Simulation summary

1. Ba2PbSc4O9 (#166): MACE-MPA-0+D3(BJ) (machine-learned potential) (remark: doubtful: the cell and its end members may not have kept one structure) formation energy referenced to the R-3m phases of Ba3Sc4O9 and Pb3Sc4O9 20.31 meV atom⁻¹
2. BaPb2Sc4O9 (#166): DFT (PBEsol) (remark: doubtful: the cell and its end members may not have kept one structure) formation energy referenced to the R-3m phases of Ba3Sc4O9 and Pb3Sc4O9 -29.84 meV atom⁻¹